{"formula": "MnP3O9", "sg": "P-1", "xc": "r2SCAN+U shifted to the HSE06 gap", "n_∞": 1.67, "clamped-ion dielectric permittivity ε(∞)": 2.78, "real part of the complex refractive index at 589 nm": 1.70, "birefringence in the long-wavelength limit": 0.113, "optical birefringence at 589 nm": 0.136, "Abbe number": 31}